Calculated properties

| formula | space group | system | functional | remark | result |
|---|---|---|---|---|---|
| Hf2Ti2MoIr3 | I-4m2 | +0.5% biaxial strain in the (001) plane | PET-MAD-S 1.6 (machine-learned potential) | - | energy difference ΔE with respect to the unstrained lattice 0.746 meV atom⁻¹; mean in-plane stress σ∥ (positive = tensile) 1.480 GPa |
| In7GaTe3Se5 | No. 156 | under biaxial strain of +3% in the (0001) plane | MACE-MPA-0+D3(BJ) (machine-learned potential) | - | energy difference ΔE with respect to the unstrained lattice 10.94 meV atom⁻¹; mean in-plane stress σ∥ (positive = tensile) 1.775 GPa |
| RbKSrCr2O8 | No. 160 | under biaxial strain of +4.5% in the (0001) plane | r2SCAN+rVV10 | - | energy difference ΔE with respect to the unstrained lattice 14.78 meV atom⁻¹; mean in-plane stress σ∥ (positive = tensile) 3.254 GPa |
| AgScInAl | No. 47 | uniaxial [010] strain of -0.75% | MACE-MPA-0 (machine-learned potential) | - | energy difference ΔE with respect to the unstrained lattice 0.236 meV atom⁻¹; σ_uniaxial (tensile > 0) -0.510 GPa |
| PbHg3SSe3 | No. 156 | under biaxial strain of -3% in the (0001) plane | vdW-DF | - | energy difference ΔE with respect to the unstrained lattice 11.31 meV atom⁻¹; mean in-plane stress σ∥ (positive = tensile) -1.798 GPa |
| MgLa2CrO6 | No. 148 | under biaxial strain of -1.6% in the (0001) plane | MACE-MPA-0 (machine-learned potential) | - | energy difference ΔE with respect to the unstrained lattice 6.336 meV atom⁻¹; mean in-plane stress σ∥ (positive = tensile) -5.275 GPa |
| NaLa2TaO6 | P21/c | -1% biaxial strain in the (001) plane | PBEsol | - | energy difference ΔE with respect to the unstrained lattice 1.973 meV atom⁻¹; mean in-plane stress σ∥ (positive = tensile) -2.097 GPa |
| spinel TiS2 | - | under biaxial strain of -1% in the (110) plane | r2SCAN-L | - | energy difference ΔE with respect to the unstrained lattice 1.740 meV atom⁻¹; mean in-plane stress σ∥ (positive = tensile) -1.186 GPa |
| Y2Pt | No. 62 | under biaxial strain of -1% in the (100) plane | PET-MAD-S 1.6 (machine-learned potential) | - | energy difference ΔE with respect to the unstrained lattice 1.730 meV atom⁻¹; mean in-plane stress σ∥ (positive = tensile) -1.119 GPa |
| Zr2N2O | No. 139 | under biaxial strain of +2% in the (100) plane | SCAN+rVV10 | - | energy difference ΔE with respect to the unstrained lattice 7.788 meV atom⁻¹; mean in-plane stress σ∥ (positive = tensile) 3.662 GPa |
| ZnTe | No. 181 | under biaxial strain of -1% in the (10-10) plane | MACE-MPA-0 (machine-learned potential) | - | energy difference ΔE with respect to the unstrained lattice 1.602 meV atom⁻¹; mean in-plane stress σ∥ (positive = tensile) -0.976 GPa |
| anti-CdCl2-type Cs2O | - | under biaxial strain of -1.5% in the (0001) plane | PET-OMat-S (machine-learned potential) | - | energy difference ΔE with respect to the unstrained lattice 1.260 meV atom⁻¹; mean in-plane stress σ∥ (positive = tensile) -0.386 GPa |
| Te | No. 152 | uniaxial [0001] strain of -1.2% | PBEsol+D3 | doubtful: it relaxed to a cell whose proportions differ from the given one's by over 8% | energy difference ΔE with respect to the unstrained lattice 0.821 meV atom⁻¹; σ_uniaxial (tensile > 0) -0.723 GPa |
| V2Cu | No. 69 | under biaxial strain of +1.6% in the (001) plane | MACE-MPA-0 (machine-learned potential) | - | energy difference ΔE with respect to the unstrained lattice 4.756 meV atom⁻¹; mean in-plane stress σ∥ (positive = tensile) 3.575 GPa |
| CuInSn6 | No. 148 | uniaxially strained by -3.6% along [1-100], zero transverse strain | PBEsol | doubtful | energy difference ΔE with respect to the unstrained lattice 8.615 meV atom⁻¹ |
| C5FeO5 | C2/c | +2.4% biaxial strain in the (100) plane | r2SCAN+D3(BJ) | - | energy difference ΔE with respect to the unstrained lattice 0.992 meV atom⁻¹; mean in-plane stress σ∥ (positive = tensile) 0.400 GPa |